DFT results

rev-vdW-DF2 gives Al2MgSe4 in R-3m (with the lattice vectors of MgAl2S4) a mean NN distance of 2.338 Å and a mean distance between the Se site and its first-shell neighbors of 2.366 Å.
r2SCAN+rVV10 predicts that InCdCaNaBr6 in R3 has a CBM effective mass of 0.65 mₑ.